According to rVV10, Cd3Hg2S5 (space group R3m) (remark: doubtful: the gap is so narrow that the bands may be crossed or inverted) has a calculated smallest direct gap of 0.027 eV.